| Formula | Space group | Method | Remark | Enthalpy of mixing ΔH$_{mix}$ from the Imm2 end members Hf$_2$NbTi$_2$C$_5$ and Hf$_2$NbTa$_2$C$_5$ [meV per atom] |
|---|---|---|---|---|
| Hf2NbTaTiC5 | Imm2 | SCAN | doubtful: it includes the strain energy of another functional's geometry | -20.25 |